With r2SCAN with half a core hole, we obtain for an O atom (neighbours Zn at 1.91 Å (which has 4 O), In at 2.10 Å (5 O), In at 2.19 Å (6 O)) in amorphous InGaZnO4 of low density (4.75 g/cm³) (defect-free, quenched sample 6, 1 eV broadening, energy scale calibrated to ZnO's measured peak) (remark: such values missed their lab check; a learned potential made the glass) an onset of the O K-edge absorption (where the cross-section reaches 0.25 Mb) of 530.98 eV, a centroid of the O K-edge absorption (over 528 to 548 eV) of 538.42 eV, a peak energy of the O K-edge absorption (1st of 2 peaks) of 533.7 eV and a peak energy of the O K-edge absorption (2nd of 2 peaks) of 538.4 eV.
With LAK with a full core hole on r2SCAN geometries, we obtain for an O atom (neighbours Ga at 1.83 Å (which has 4 O), Ga at 1.89 Å (5 O), Ga at 1.93 Å (3 O); 3.0 Å from the defect) at an O vacancy (charge 0; the missing O was bonded to 3 Ga; nearest metals Ga at 1.5 Å, Ga at 1.6 Å, Ga at 2.3 Å, Ga at 3.4 Å and Ga at 3.4 Å) in amorphous Ga-Zn oxide (Ga:Zn = 5:1) (1 eV broadening, energy scale calibrated to ZnO's measured peak) (remark: such values missed their lab check; a learned potential made the glass) an onset of the O K-edge absorption (where the cross-section reaches 0.25 Mb) of 532.95 eV, a centroid of the O K-edge absorption (over 528 to 548 eV) of 538.95 eV, a peak energy of the O K-edge absorption (1st of 3 peaks) of 534.9 eV, a peak energy of the O K-edge absorption (2nd of 3 peaks) of 540.0 eV and a peak energy of the O K-edge absorption (3rd of 3 peaks) of 546.6 eV.
Calculations on an O atom (of a hydroxyl; neighbours Zn at 1.96 Å (which has 4 O), Zn at 1.99 Å (4 O), In at 2.18 Å (4 O); H at 1.008 Å; 1.01 Å from the defect) at interstitial H (charge +1; as a hydroxyl; nearest metals Zn at 2.4 Å, Zn at 2.4 Å, In at 2.6 Å, Ga at 2.7 Å and In at 2.9 Å) in amorphous phase of In-Ga-Zn-O with 5:1:6 cation stoichiometry (smeared by 1 eV, energy axis anchored to the peak position measured for ZnO) with r2SCAN with a full core hole (remark: such values missed their lab check; a learned potential made the glass) yield an onset of the O K-edge absorption (where the cross-section reaches 0.25 Mb) of 533.87 eV, a centroid of the O K-edge absorption (over 528 to 548 eV) of 539.63 eV and a peak energy of the O K-edge absorption (the only peak) of 539.5 eV.
Calculations on an O atom (neighbours Ga at 1.83 Å (which has 4 O), Ga at 1.95 Å (5 O), Ga at 2.00 Å (4 O), In at 2.62 Å (6 O)) in amorphous indium-gallium oxide (1:5 In:Ga) (pristine, quenched model 5, 1 eV broadening, energies calibrated against the measured ZnO peak) with r2SCAN with a full core hole (remark: such values missed their lab check; a learned potential made the glass) yield an onset of the O K-edge absorption (where the cross-section reaches 0.25 Mb) of 532.44 eV, a centroid of the O K-edge absorption (over 528 to 548 eV) of 538.93 eV, a peak energy of the O K-edge absorption (1st of 3 peaks) of 535.0 eV, a peak energy of the O K-edge absorption (2nd of 3 peaks) of 540.5 eV and a peak energy of the O K-edge absorption (3rd of 3 peaks) of 543.1 eV.